Calculated properties

At the GGA-PBEsol level, the band of the Si-O stretch of OH bonded to Si (the lower in wavenumber of 2 such; one mode per cell) at the reacting site after the step Zn-O-H* + Hf(NMe2)4 → Zn-O-Hf(NMe2)3* + HNMe2 (earlier: ZnMe2 binds at O-H and loses Me as CH4, then H2O replaces the grafted group's Me with OH, releasing CH4) on α-cristobalite SiO2(101) surface with 4.9 single silanol groups per nm² (cell area 1.6 nm²) (remark: not checked against measurements; the product may have lower forms; rough, from few k-points) shows an IIR per cell (in-plane, x + y) of 120 km/mol.